Relaxed structures from a DFT study of these cases:
- a 2-atom Mn cluster on hydroxylated monoclinic HfO2(-111), with 2.3 terminal OH and 2.3 bridging OH per nm²
- a single Mn adatom on hydroxylated monoclinic HfO2(-111), with 2.3 terminal OH and 2.3 bridging OH per nm²
- a 3-atom Mn cluster on hydroxylated monoclinic HfO2(-111), with 2.3 terminal OH and 2.3 bridging OH per nm²
- a 4-atom Mn cluster on hydroxylated monoclinic HfO2(-111), with 2.3 terminal OH and 2.3 bridging OH per nm²
- a 5-atom Mn cluster on hydroxylated monoclinic HfO2(-111), with 2.3 terminal OH and 2.3 bridging OH per nm²
- a 6-atom Mn cluster on hydroxylated monoclinic HfO2(-111), with 2.3 terminal OH and 2.3 bridging OH per nm²

They can include metastable forms and reference structures, such as a clean host or a free molecule. Learned potentials proposed many of the starting structures, and made any amorphous part.

A slab (H12Hf36Mn5O78, net moment 5 μB), relaxed in r2SCAN+rVV10 with the first 45 atoms held:
131
Lattice="11.8704 0 0 -4.9449 11.0328 0 0 0 29.8" pbc="T T F"
H 5.752 0.768 2.002
H 0.146 4.445 2.002
H 6.412 8.123 2.002
O 6.536 0.736 2.554
O 0.931 4.414 2.554
O 7.197 8.091 2.554
H 7.313 2.318 2.788
H 1.708 5.995 2.788
H -3.897 9.673 2.788
O 7.826 3.063 3.194
O 2.221 6.74 3.194
O -3.384 10.418 3.194
O 10.59 0.437 3.717
O 4.985 4.115 3.717
O -0.62 7.792 3.717
O 4.18 0.523 3.891
O -1.425 4.201 3.891
O 4.84 7.878 3.891
O 1.743 1.993 4.308
Hf 9.5 2.306 4.263
O 8.008 5.67 4.308
Hf 3.895 5.984 4.263
O 2.403 9.348 4.308
Hf -1.71 9.662 4.263
Hf 6.26 0.164 4.484
O 8.253 0.694 4.527
Hf 3.756 2.563 4.467
Hf 0.655 3.842 4.484
O 2.648 4.372 4.527
Hf -1.849 6.241 4.467
Hf 6.92 7.519 4.484
O -2.957 8.05 4.527
Hf 4.416 9.918 4.467
Hf 0.508 0.409 4.787
Hf 6.773 4.087 4.787
Hf 1.168 7.764 4.787
O 5.818 2.115 5.187
O 0.212 5.793 5.187
O 6.478 9.47 5.187
O -0.556 2.245 5.378
O 5.71 5.923 5.378
O 0.105 9.6 5.378
O 8.502 3.201 5.728
O 2.897 6.879 5.728
O -2.708 10.556 5.728
O 3.711 2.777 6.437
O -1.899 6.454 6.428
O 4.351 10.123 6.435
O 6.621 0.154 6.798
O 1.016 3.825 6.793
O 7.269 7.519 6.793
O 0.208 0.306 6.946
O 0.859 7.65 6.937
O 6.465 3.971 6.952
Hf 5.508 1.978 7.299
Hf -0.108 5.651 7.29
Hf 6.132 9.343 7.302
Hf 0.389 9.639 7.528
O 4.222 0.417 7.59
Hf -0.281 2.29 7.582
O -1.384 4.094 7.585
Hf 5.996 5.965 7.574
O 4.877 7.759 7.61
O 9.627 1.683 7.691
Hf 8.509 3.496 7.743
O 4.026 5.344 7.694
O -1.588 9.044 7.676
Hf -2.697 10.857 7.736
Hf 2.911 7.159 7.762
Hf 8.378 0.118 8.018
Hf 2.761 3.792 7.983
Hf -2.85 7.477 7.959
O 1.778 1.8 8.341
O 8.04 5.491 8.314
O 2.4 9.136 8.341
O 7.242 1.949 8.54
O 1.626 5.622 8.516
O -3.979 9.327 8.526
O -1.057 6.676 8.834
O 4.542 2.941 8.88
O 5.204 10.32 8.852
O -0.257 2.585 9.614
O 5.989 6.213 9.611
O 0.353 9.942 9.574
O 8.847 3.574 9.872
O 3.2 7.183 9.934
O -2.409 10.9 9.908
O 2.421 3.655 10.086
O -3.179 7.369 10.051
O 3.058 10.989 10.098
Hf 1.486 1.714 10.445
Hf 2.079 9.016 10.448
Hf 7.735 5.37 10.458
Hf -3.613 9.291 10.736
Hf 7.654 1.969 10.85
Hf 4.515 3.217 10.834
O -0.03 5.065 10.796
Hf 1.977 5.587 10.815
Hf -1.112 6.916 10.787
O 6.268 8.73 10.813
Hf 5.105 10.521 10.886
O 5.666 1.408 10.997
O 6.519 3.77 10.952
O 0.888 7.44 10.996
O 0.287 0.122 11.096
Hf -1.362 3.543 11.12
Hf -0.593 10.847 11.07
O 9.77 1.491 11.2
Hf 4.998 7.127 11.177
O 4.051 5.212 11.414
O -1.582 8.955 11.42
O -2.351 5.457 11.545
O 3.255 1.666 11.56
O 3.815 8.952 11.565
O 6.755 6.268 12.092
O 1.069 10.012 12.108
O 0.379 2.655 12.198
H 1.672 10.703 12.497
O 8.834 3.124 12.586
H 0.907 3.425 12.583
H 7.24 6.93 12.613
O 1.689 4.908 12.724
O -3.827 8.713 12.803
H 8.437 3.851 13.08
Mn -0.156 0.84 13.182
H -2.96 8.721 13.225
Mn 8.971 1.156 13.315
H 2.459 4.918 13.3
Mn 4.058 9.44 13.53
Mn 6.484 9.4 13.897
Mn 10.209 0.183 15.387

A slab (H12Hf36Mn5O78, net moment 5 μB), relaxed in r2SCAN+rVV10 with the first 45 atoms held:
131
Lattice="11.8704 0 0 -4.9449 11.0328 0 0 0 29.8" pbc="T T F"
H 5.752 0.768 2.002
H 0.146 4.445 2.002
H 6.412 8.123 2.002
O 6.536 0.736 2.554
O 0.931 4.414 2.554
O 7.197 8.091 2.554
H 7.313 2.318 2.788
H 1.708 5.995 2.788
H -3.897 9.673 2.788
O 7.826 3.063 3.194
O 2.221 6.74 3.194
O -3.384 10.418 3.194
O 10.59 0.437 3.717
O 4.985 4.115 3.717
O -0.62 7.792 3.717
O 4.18 0.523 3.891
O -1.425 4.201 3.891
O 4.84 7.878 3.891
O 1.743 1.993 4.308
Hf 9.5 2.306 4.263
O 8.008 5.67 4.308
Hf 3.895 5.984 4.263
O 2.403 9.348 4.308
Hf -1.71 9.662 4.263
Hf 6.26 0.164 4.484
O 8.253 0.694 4.527
Hf 3.756 2.563 4.467
Hf 0.655 3.842 4.484
O 2.648 4.372 4.527
Hf -1.849 6.241 4.467
Hf 6.92 7.519 4.484
O -2.957 8.05 4.527
Hf 4.416 9.918 4.467
Hf 0.508 0.409 4.787
Hf 6.773 4.087 4.787
Hf 1.168 7.764 4.787
O 5.818 2.115 5.187
O 0.212 5.793 5.187
O 6.478 9.47 5.187
O -0.556 2.245 5.378
O 5.71 5.923 5.378
O 0.105 9.6 5.378
O 8.502 3.201 5.728
O 2.897 6.879 5.728
O -2.708 10.556 5.728
O 3.709 2.79 6.431
O -1.914 6.443 6.429
O 4.365 10.137 6.439
O 6.622 0.154 6.792
O 1.009 3.826 6.804
O 7.281 7.516 6.794
O 6.464 3.977 6.946
O 0.868 7.661 6.939
O 0.208 0.298 6.951
Hf 5.497 1.978 7.293
Hf -0.129 5.655 7.297
Hf 6.155 9.338 7.293
Hf 5.997 5.965 7.538
Hf 0.391 9.641 7.54
O 4.217 0.414 7.572
Hf -0.276 2.28 7.6
O -1.38 4.078 7.609
O 4.88 7.769 7.577
O 9.622 1.667 7.687
O 4.025 5.358 7.706
Hf 2.909 7.18 7.742
O -1.584 9.04 7.695
Hf -2.7 10.853 7.744
Hf 8.514 3.486 7.757
Hf 8.36 0.123 8.007
Hf 2.749 3.791 7.98
Hf -2.838 7.471 8.002
O 1.794 1.8 8.345
O 8.023 5.477 8.35
O 2.429 9.159 8.348
O 7.225 1.95 8.528
O 1.629 5.643 8.517
O -3.987 9.317 8.542
O -1.076 6.641 8.828
O 4.511 2.943 8.855
O 5.205 10.303 8.876
O -0.283 2.47 9.632
O 6.002 6.296 9.576
O 0.403 9.995 9.563
O 8.843 3.513 9.877
O 3.243 7.217 9.9
O -2.385 10.872 9.915
O 8.043 0.009 10.113
O 2.41 3.69 10.101
O -3.157 7.391 10.105
Hf 1.449 1.665 10.478
Hf 7.72 5.322 10.468
Hf 2.154 9.077 10.48
Hf 1.992 5.661 10.748
Hf 7.63 2.009 10.845
Hf 4.46 3.225 10.801
O 6.442 3.799 10.848
Hf -1.077 6.921 10.842
O 0.917 7.506 10.835
Hf -3.591 9.308 10.806
Hf 5.162 10.539 10.837
O 5.627 1.451 10.915
O 0.02 5.112 10.894
O 0.267 0.072 11.032
O 6.311 8.739 10.954
Hf -0.572 10.889 11.039
Hf 5.004 7.141 11.058
Hf -1.323 3.516 11.189
O 4.025 5.259 11.429
O 9.704 1.441 11.473
O -2.375 5.412 11.465
O -1.516 8.996 11.48
O 3.258 1.668 11.556
O 3.919 8.995 11.576
O 0.574 2.676 12.146
O 6.669 6.292 12.123
O 1.081 10.039 12.101
H 1.136 3.413 12.442
H 1.657 10.704 12.537
H 7.23 6.914 12.613
O 1.744 5.546 12.849
O 7.444 1.271 12.873
O -3.563 8.867 12.902
Mn 9.156 2.309 13.326
H 6.685 1.607 13.361
H 2.558 5.458 13.355
Mn -1.695 8.045 13.445
Mn 9.411 4.939 13.498
H 7.546 9.034 13.465
Mn -0.058 5.809 13.871
Mn -0.484 3.166 14.231

A slab (H12Hf36Mn5O78, net moment 5 μB), relaxed in r2SCAN+rVV10 with the first 45 atoms held:
131
Lattice="11.8704 0 0 -4.9449 11.0328 0 0 0 29.8" pbc="T T F"
H 5.752 0.768 2.002
H 0.146 4.445 2.002
H 6.412 8.123 2.002
O 6.536 0.736 2.554
O 0.931 4.414 2.554
O 7.197 8.091 2.554
H 7.313 2.318 2.788
H 1.708 5.995 2.788
H -3.897 9.673 2.788
O 7.826 3.063 3.194
O 2.221 6.74 3.194
O -3.384 10.418 3.194
O 10.59 0.437 3.717
O 4.985 4.115 3.717
O -0.62 7.792 3.717
O 4.18 0.523 3.891
O -1.425 4.201 3.891
O 4.84 7.878 3.891
O 1.743 1.993 4.308
Hf 9.5 2.306 4.263
O 8.008 5.67 4.308
Hf 3.895 5.984 4.263
O 2.403 9.348 4.308
Hf -1.71 9.662 4.263
Hf 6.26 0.164 4.484
O 8.253 0.694 4.527
Hf 3.756 2.563 4.467
Hf 0.655 3.842 4.484
O 2.648 4.372 4.527
Hf -1.849 6.241 4.467
Hf 6.92 7.519 4.484
O -2.957 8.05 4.527
Hf 4.416 9.918 4.467
Hf 0.508 0.409 4.787
Hf 6.773 4.087 4.787
Hf 1.168 7.764 4.787
O 5.818 2.115 5.187
O 0.212 5.793 5.187
O 6.478 9.47 5.187
O -0.556 2.245 5.378
O 5.71 5.923 5.378
O 0.105 9.6 5.378
O 8.502 3.201 5.728
O 2.897 6.879 5.728
O -2.708 10.556 5.728
O 3.697 2.784 6.44
O -1.905 6.452 6.437
O 4.378 10.14 6.428
O 6.607 0.159 6.8
O 1.019 3.835 6.806
O 7.29 7.517 6.8
O 0.206 0.296 6.946
O 6.466 3.979 6.942
O 0.866 7.652 6.949
Hf 5.465 1.991 7.321
Hf -0.113 5.665 7.312
Hf 6.162 9.329 7.291
Hf -0.266 2.291 7.54
Hf 6 5.964 7.54
O 4.214 0.405 7.59
O -1.386 4.086 7.586
O 4.881 7.77 7.571
Hf 0.384 9.639 7.583
O 9.627 1.679 7.688
Hf 8.514 3.501 7.737
O 4.028 5.354 7.7
Hf 2.91 7.167 7.732
O -1.591 9.034 7.7
Hf -2.693 10.853 7.749
Hf 8.358 0.118 7.96
Hf 2.777 3.785 8.028
Hf -2.82 7.454 8.015
O 1.754 1.806 8.348
O 8.022 5.473 8.342
O 2.465 9.156 8.304
O 7.23 1.961 8.515
O 1.634 5.638 8.537
O -3.975 9.311 8.552
O 5.191 10.314 8.85
O 4.51 2.926 8.901
O -1.066 6.621 8.87
O -0.284 2.572 9.585
O 5.983 6.3 9.565
O 0.414 9.902 9.599
O 8.83 3.523 9.884
O 3.207 7.213 9.898
O -2.392 10.931 9.904
O 8.021 0.004 10.073
O 2.401 3.69 10.143
O -3.213 7.324 10.118
Hf 2.139 9.038 10.417
Hf 1.451 1.682 10.472
Hf 7.727 5.372 10.472
Hf 7.587 1.972 10.714
O 6.497 3.812 10.846
Hf 1.995 5.659 10.783
Hf -3.615 9.333 10.758
Hf 5.132 10.579 10.797
O 0.207 0.101 10.926
O 5.614 1.414 10.913
O 0.024 5.049 10.863
Hf -1.171 6.825 10.919
O 6.276 8.779 10.88
Hf 4.484 3.296 10.956
Hf 5.005 7.174 11.049
O 0.89 7.5 10.97
Hf -1.274 3.473 11.058
Hf -0.652 10.891 11.138
O -1.554 8.869 11.272
O 9.617 1.568 11.405
O 4.022 5.294 11.426
O 3.923 9.024 11.543
O 3.176 1.722 11.605
O 9.474 5.255 11.582
O 0.355 2.604 12.12
O 6.661 6.342 12.101
O 1.297 10.033 12.117
H 1.877 10.779 12.361
H 7.24 7.014 12.52
O 7.383 1.747 12.816
O -3.705 8.606 12.799
H 0.841 2.95 12.88
O 1.81 5.951 12.87
H 8.205 1.718 13.313
Mn 0.428 7.43 13.264
Mn -1.775 9.146 13.325
H 7.499 9.004 13.366
H 2.478 5.58 13.455
Mn 3.076 0.963 13.564
Mn 5.521 2.018 13.613
Mn 0.27 10.35 14.064

A slab (H12Hf36Mn5O78, net moment 5 μB), relaxed in r2SCAN+rVV10 with the first 45 atoms held:
131
Lattice="11.8704 0 0 -4.9449 11.0328 0 0 0 29.8" pbc="T T F"
H 5.752 0.768 2.002
H 0.146 4.445 2.002
H 6.412 8.123 2.002
O 6.536 0.736 2.554
O 0.931 4.414 2.554
O 7.197 8.091 2.554
H 7.313 2.318 2.788
H 1.708 5.995 2.788
H -3.897 9.673 2.788
O 7.826 3.063 3.194
O 2.221 6.74 3.194
O -3.384 10.418 3.194
O 10.59 0.437 3.717
O 4.985 4.115 3.717
O -0.62 7.792 3.717
O 4.18 0.523 3.891
O -1.425 4.201 3.891
O 4.84 7.878 3.891
O 1.743 1.993 4.308
Hf 9.5 2.306 4.263
O 8.008 5.67 4.308
Hf 3.895 5.984 4.263
O 2.403 9.348 4.308
Hf -1.71 9.662 4.263
Hf 6.26 0.164 4.484
O 8.253 0.694 4.527
Hf 3.756 2.563 4.467
Hf 0.655 3.842 4.484
O 2.648 4.372 4.527
Hf -1.849 6.241 4.467
Hf 6.92 7.519 4.484
O -2.957 8.05 4.527
Hf 4.416 9.918 4.467
Hf 0.508 0.409 4.787
Hf 6.773 4.087 4.787
Hf 1.168 7.764 4.787
O 5.818 2.115 5.187
O 0.212 5.793 5.187
O 6.478 9.47 5.187
O -0.556 2.245 5.378
O 5.71 5.923 5.378
O 0.105 9.6 5.378
O 8.502 3.201 5.728
O 2.897 6.879 5.728
O -2.708 10.556 5.728
O 3.692 2.768 6.436
O -1.893 6.454 6.438
O 4.366 10.13 6.427
O 6.608 0.165 6.793
O 1.016 3.834 6.801
O 7.28 7.503 6.793
O 0.198 0.295 6.936
O 6.472 3.984 6.946
O 0.86 7.648 6.953
Hf 5.472 1.989 7.304
Hf -0.098 5.656 7.299
Hf 6.157 9.33 7.29
Hf -0.271 2.285 7.528
O 4.216 0.404 7.608
O -1.384 4.095 7.585
Hf 5.984 5.967 7.583
O 4.881 7.771 7.582
Hf 0.39 9.643 7.574
O 9.622 1.689 7.677
Hf 8.513 3.503 7.735
O 4.019 5.361 7.694
Hf 2.906 7.176 7.743
O -1.58 9.021 7.696
Hf -2.694 10.835 7.761
Hf 8.36 0.122 7.958
Hf 2.775 3.791 8.021
Hf -2.845 7.468 7.983
O 1.74 1.78 8.34
O 8.04 5.478 8.341
O 2.436 9.17 8.314
O 7.232 1.972 8.525
O 1.636 5.628 8.549
O -3.98 9.298 8.517
O 5.209 10.354 8.834
O 4.542 2.963 8.856
O -1.065 6.617 8.88
O -0.306 2.59 9.573
O 6.006 6.266 9.615
O 0.385 9.893 9.608
O 8.803 3.546 9.905
O 3.242 7.255 9.872
O -2.407 10.861 9.933
O 8.033 0.017 10.049
O 2.395 3.633 10.097
O -3.186 7.334 10.085
Hf 1.421 1.664 10.447
Hf 7.746 5.391 10.447
Hf 2.127 9.051 10.46
Hf 7.598 1.939 10.734
O 5.609 1.374 10.816
Hf 2.041 5.65 10.828
Hf -1.096 6.897 10.834
O 6.234 8.745 10.795
Hf -3.63 9.266 10.812
Hf 5.154 10.595 10.787
Hf 4.455 3.166 10.897
O 0.909 7.451 10.941
O 0.228 0.087 10.995
O 0.059 5.09 11
Hf -1.255 3.494 11.068
O 6.55 3.8 11.084
Hf 4.9 7.224 11.123
O 4.155 5.171 11.2
Hf -0.612 10.806 11.172
O 9.629 1.604 11.421
O -1.554 8.892 11.415
O 3.914 9.139 11.544
O 3.156 1.596 11.564
O -2.353 5.344 11.56
O 0.41 2.658 12.107
O 1.147 9.953 12.093
O 6.65 6.337 12.197
H 1.011 3.349 12.495
O 3.224 6.81 12.583
H 7.179 7.112 12.576
H 1.636 10.62 12.603
O 7.953 8.58 12.721
O 7.383 1.355 12.798
H 2.831 7.531 13.088
H 8.249 1.361 13.222
Mn 6.18 4.553 13.242
Mn 3.408 4.834 13.277
H -3.147 8.59 13.298
Mn 3.384 2.032 13.543
Mn 5.825 2.072 13.874
Mn 4.576 3.854 15.356

A slab (H12Hf36Mn5O78, net moment 5 μB), relaxed in r2SCAN+rVV10 with the first 45 atoms held:
131
Lattice="11.8704 0 0 -4.9449 11.0328 0 0 0 29.8" pbc="T T F"
H 5.752 0.768 2.002
H 0.146 4.445 2.002
H 6.412 8.123 2.002
O 6.536 0.736 2.554
O 0.931 4.414 2.554
O 7.197 8.091 2.554
H 7.313 2.318 2.788
H 1.708 5.995 2.788
H -3.897 9.673 2.788
O 7.826 3.063 3.194
O 2.221 6.74 3.194
O -3.384 10.418 3.194
O 10.59 0.437 3.717
O 4.985 4.115 3.717
O -0.62 7.792 3.717
O 4.18 0.523 3.891
O -1.425 4.201 3.891
O 4.84 7.878 3.891
O 1.743 1.993 4.308
Hf 9.5 2.306 4.263
O 8.008 5.67 4.308
Hf 3.895 5.984 4.263
O 2.403 9.348 4.308
Hf -1.71 9.662 4.263
Hf 6.26 0.164 4.484
O 8.253 0.694 4.527
Hf 3.756 2.563 4.467
Hf 0.655 3.842 4.484
O 2.648 4.372 4.527
Hf -1.849 6.241 4.467
Hf 6.92 7.519 4.484
O -2.957 8.05 4.527
Hf 4.416 9.918 4.467
Hf 0.508 0.409 4.787
Hf 6.773 4.087 4.787
Hf 1.168 7.764 4.787
O 5.818 2.115 5.187
O 0.212 5.793 5.187
O 6.478 9.47 5.187
O -0.556 2.245 5.378
O 5.71 5.923 5.378
O 0.105 9.6 5.378
O 8.502 3.201 5.728
O 2.897 6.879 5.728
O -2.708 10.556 5.728
O 3.71 2.784 6.429
O -1.912 6.443 6.427
O 4.372 10.142 6.435
O 6.622 0.162 6.795
O 1.006 3.828 6.798
O 7.284 7.511 6.795
O 0.207 0.296 6.948
O 6.465 3.972 6.938
O 0.864 7.663 6.952
Hf 5.496 1.979 7.29
Hf -0.121 5.657 7.3
Hf 6.156 9.336 7.29
Hf 5.989 5.962 7.53
O 4.216 0.414 7.563
Hf -0.268 2.277 7.58
O -1.383 4.073 7.609
O 4.88 7.771 7.563
Hf 0.392 9.652 7.591
O 9.624 1.669 7.689
O 4.026 5.358 7.695
Hf 2.905 7.185 7.737
O -1.578 9.034 7.726
Hf -2.687 10.859 7.747
Hf 8.521 3.478 7.751
Hf 8.361 0.117 7.992
Hf 2.753 3.796 7.975
Hf -2.83 7.461 7.992
O 1.789 1.805 8.326
O 8.016 5.454 8.338
O 2.454 9.168 8.33
O 7.226 1.96 8.536
O 1.634 5.643 8.505
O -3.979 9.319 8.532
O -1.108 6.584 8.836
O 4.528 2.944 8.853
O 5.207 10.309 8.869
O -0.282 2.483 9.613
O 5.98 6.298 9.566
O 0.441 10.031 9.595
O 3.249 7.21 9.892
O -2.389 10.904 9.932
O 8.844 3.499 9.954
O 8.064 0.03 10.1
O 2.418 3.701 10.072
O -3.211 7.344 10.084
Hf 7.704 5.365 10.429
Hf 1.482 1.674 10.467
Hf 2.137 9.071 10.462
Hf 2.006 5.671 10.745
O 0.889 7.491 10.709
Hf -3.6 9.312 10.739
Hf 7.61 1.968 10.813
Hf 4.476 3.24 10.798
O 6.473 3.825 10.849
Hf -1.094 6.92 10.849
Hf 5.164 10.549 10.83
O 0.043 5.084 10.864
O 6.298 8.741 10.911
O 0.254 0.075 11.003
O 5.656 1.467 11.001
Hf -1.229 3.536 11.137
Hf 4.991 7.154 11.063
Hf -0.607 10.921 11.17
O -1.527 8.904 11.259
O 4.031 5.237 11.427
O 3.262 1.717 11.541
O 9.448 5.367 11.524
O 9.65 1.47 11.564
O 3.936 9.001 11.555
O 0.547 2.667 12.053
O 6.681 6.327 12.121
O 1.187 10.027 12.058
H 7.228 7.016 12.535
O 1.893 6.157 12.806
O -3.551 8.915 12.825
O 7.604 2.173 12.893
H 0.519 2.28 12.942
H 1.078 9.643 12.939
H 2.541 5.684 13.339
H 6.838 2.505 13.366
Mn -1.514 8.816 13.381
H 7.632 9.23 13.419
Mn 9.515 2.41 13.504
Mn -2.187 5.413 13.512
Mn 0.099 6.468 13.751
Mn -0.461 3.832 14.713

A slab (H12Hf36Mn5O78, net moment 5 μB), relaxed in r2SCAN+rVV10 with the first 45 atoms held:
131
Lattice="11.8704 0 0 -4.9449 11.0328 0 0 0 29.8" pbc="T T F"
H 5.752 0.768 2.002
H 0.146 4.445 2.002
H 6.412 8.123 2.002
O 6.536 0.736 2.554
O 0.931 4.414 2.554
O 7.197 8.091 2.554
H 7.313 2.318 2.788
H 1.708 5.995 2.788
H -3.897 9.673 2.788
O 7.826 3.063 3.194
O 2.221 6.74 3.194
O -3.384 10.418 3.194
O 10.59 0.437 3.717
O 4.985 4.115 3.717
O -0.62 7.792 3.717
O 4.18 0.523 3.891
O -1.425 4.201 3.891
O 4.84 7.878 3.891
O 1.743 1.993 4.308
Hf 9.5 2.306 4.263
O 8.008 5.67 4.308
Hf 3.895 5.984 4.263
O 2.403 9.348 4.308
Hf -1.71 9.662 4.263
Hf 6.26 0.164 4.484
O 8.253 0.694 4.527
Hf 3.756 2.563 4.467
Hf 0.655 3.842 4.484
O 2.648 4.372 4.527
Hf -1.849 6.241 4.467
Hf 6.92 7.519 4.484
O -2.957 8.05 4.527
Hf 4.416 9.918 4.467
Hf 0.508 0.409 4.787
Hf 6.773 4.087 4.787
Hf 1.168 7.764 4.787
O 5.818 2.115 5.187
O 0.212 5.793 5.187
O 6.478 9.47 5.187
O -0.556 2.245 5.378
O 5.71 5.923 5.378
O 0.105 9.6 5.378
O 8.502 3.201 5.728
O 2.897 6.879 5.728
O -2.708 10.556 5.728
O 3.703 2.778 6.429
O -1.9 6.45 6.432
O 4.355 10.141 6.434
O 6.619 0.135 6.788
O 1.012 3.83 6.784
O 7.276 7.51 6.795
O 0.209 0.3 6.942
O 6.466 3.981 6.944
O 0.868 7.657 6.942
Hf 5.504 1.974 7.293
Hf -0.109 5.653 7.294
Hf 6.132 9.343 7.301
Hf -0.265 2.282 7.543
Hf 0.394 9.639 7.539
O 4.224 0.41 7.594
O -1.383 4.093 7.614
Hf 5.999 5.963 7.569
O 4.879 7.763 7.585
O 9.643 1.679 7.705
O 4.029 5.359 7.703
O -1.588 9.036 7.682
Hf -2.692 10.851 7.739
Hf 8.502 3.48 7.752
Hf 2.914 7.175 7.757
Hf 8.37 0.123 8.025
Hf 2.763 3.797 7.977
Hf -2.85 7.471 7.973
O 1.787 1.792 8.339
O 8.043 5.47 8.343
O 2.42 9.157 8.362
O 7.241 1.942 8.471
O 1.638 5.634 8.508
O -3.979 9.315 8.527
O 4.528 2.965 8.847
O -1.06 6.676 8.842
O 5.187 10.303 8.852
O -0.218 2.605 9.562
O 6.005 6.272 9.603
O 0.375 9.923 9.585
O 8.811 3.518 9.935
O 3.226 7.223 9.938
O -2.383 10.889 9.909
O 2.428 3.66 10.082
O -3.183 7.352 10.074
O 8.052 0.003 10.16
Hf 1.5 1.691 10.466
Hf 7.738 5.359 10.481
Hf 2.1 9.032 10.482
O 0.011 5.08 10.741
Hf -3.61 9.296 10.741
O 5.602 1.4 10.811
Hf 4.495 3.217 10.805
Hf 2.004 5.605 10.806
Hf -1.106 6.903 10.798
O 0.265 0.123 10.937
Hf 7.581 1.966 10.94
O 6.474 3.8 10.869
O 6.26 8.758 10.867
Hf 5.147 10.568 10.879
Hf -1.264 3.533 10.986
O 0.902 7.438 10.973
Hf 5.008 7.134 11.145
Hf -0.592 10.845 11.064
O 9.826 1.59 11.378
O 4.061 5.237 11.405
O -1.58 8.924 11.397
O -2.328 5.373 11.546
O 3.248 1.661 11.575
O 3.824 8.981 11.653
O 6.734 6.287 12.098
O 1.025 9.988 12.08
O 0.352 2.657 12.166
H 0.882 3.399 12.576
O 1.691 4.951 12.711
H 7.208 6.894 12.685
O 7.522 1.949 12.839
O -3.769 8.869 12.829
H 1.525 10.18 12.922
Mn 10.925 1.069 13.225
H -2.885 8.826 13.214
H 2.45 4.949 13.303
Mn 4.162 9.616 13.553
Mn 6.598 9.554 13.96
H 2.499 10.273 14.043
Mn 8.373 0.883 14.124
Mn 5.388 11.003 15.749

A slab (H12Hf36Mn5O78, net moment 5 μB), relaxed in PBEsol with the first 45 atoms held:
131
Lattice="11.8704 0 0 -4.9449 11.0328 0 0 0 29.8" pbc="T T F"
H 5.752 0.768 2.002
H 0.146 4.445 2.002
H 6.412 8.123 2.002
O 6.536 0.736 2.554
O 0.931 4.414 2.554
O 7.197 8.091 2.554
H 7.313 2.318 2.788
H 1.708 5.995 2.788
H -3.897 9.673 2.788
O 7.826 3.063 3.194
O 2.221 6.74 3.194
O -3.384 10.418 3.194
O 10.59 0.437 3.717
O 4.985 4.115 3.717
O -0.62 7.792 3.717
O 4.18 0.523 3.891
O -1.425 4.201 3.891
O 4.84 7.878 3.891
O 1.743 1.993 4.308
Hf 9.5 2.306 4.263
O 8.008 5.67 4.308
Hf 3.895 5.984 4.263
O 2.403 9.348 4.308
Hf -1.71 9.662 4.263
Hf 6.26 0.164 4.484
O 8.253 0.694 4.527
Hf 3.756 2.563 4.467
Hf 0.655 3.842 4.484
O 2.648 4.372 4.527
Hf -1.849 6.241 4.467
Hf 6.92 7.519 4.484
O -2.957 8.05 4.527
Hf 4.416 9.918 4.467
Hf 0.508 0.409 4.787
Hf 6.773 4.087 4.787
Hf 1.168 7.764 4.787
O 5.818 2.115 5.187
O 0.212 5.793 5.187
O 6.478 9.47 5.187
O -0.556 2.245 5.378
O 5.71 5.923 5.378
O 0.105 9.6 5.378
O 8.502 3.201 5.728
O 2.897 6.879 5.728
O -2.708 10.556 5.728
O 3.7 2.797 6.441
O -1.906 6.462 6.435
O 4.386 10.145 6.428
O 6.612 0.169 6.79
O 1.013 3.845 6.8
O 7.293 7.518 6.809
O 0.209 0.299 6.945
O 6.464 3.973 6.939
O 0.866 7.65 6.949
Hf 5.466 1.985 7.306
Hf -0.123 5.662 7.3
Hf 6.167 9.325 7.288
Hf -0.267 2.298 7.537
Hf 6.005 5.966 7.541
O 4.21 0.411 7.563
O -1.396 4.083 7.572
O 4.884 7.766 7.567
Hf 0.393 9.645 7.568
O 9.624 1.681 7.699
Hf 8.503 3.496 7.74
O 4.029 5.35 7.704
Hf 2.908 7.159 7.733
O -1.579 9.042 7.717
Hf -2.699 10.86 7.752
Hf 8.361 0.119 7.964
Hf 2.76 3.796 8.028
Hf -2.819 7.464 8.037
O 1.741 1.83 8.34
O 8.009 5.462 8.344
O 2.483 9.151 8.284
O 7.214 1.953 8.532
O 1.627 5.634 8.543
O -3.964 9.317 8.556
O 5.202 10.315 8.846
O 4.503 2.921 8.909
O -1.09 6.584 8.863
O -0.282 2.604 9.585
O 5.965 6.275 9.571
O 0.484 9.975 9.565
O 8.813 3.513 9.891
O 3.225 7.208 9.902
O -2.396 11.003 9.88
O 8.044 0.011 10.072
O -3.242 7.292 10.122
O 2.401 3.702 10.152
Hf 2.169 9.038 10.403
Hf 1.454 1.698 10.48
Hf 7.72 5.364 10.48
Hf 7.599 1.967 10.732
Hf 2.007 5.693 10.807
Hf -3.588 9.365 10.767
Hf 5.146 10.572 10.793
Hf 4.463 3.283 10.919
O 6.486 3.797 10.904
Hf -1.171 6.806 10.898
O 0.866 7.514 10.872
O 6.289 8.786 10.885
O 0.212 0.123 10.95
O 5.591 1.43 10.993
O 0.048 5.052 10.965
O -1.533 8.858 10.957
Hf -1.282 3.463 11.068
Hf 5.03 7.179 11.061
Hf -0.647 10.826 11.103
O 9.618 1.585 11.425
O 4.008 5.281 11.47
O 3.947 9.024 11.528
O 9.477 5.235 11.576
O 3.145 1.753 11.675
O 6.677 6.362 12.103
O 1.354 9.965 12.107
O 0.338 2.6 12.166
H 1.906 10.718 12.439
H 7.286 7.07 12.479
H 0.857 3.215 12.713
O 7.344 1.569 12.8
O -3.613 8.472 12.75
O 1.822 6.188 12.86
Mn -1.663 9.025 12.97
Mn 5.36 1.571 13.223
Mn 0.409 7.701 13.189
H 8.122 1.599 13.379
H 7.774 8.974 13.43
Mn 3.074 0.572 13.453
H 2.533 5.919 13.465
Mn -0.002 10.176 13.91
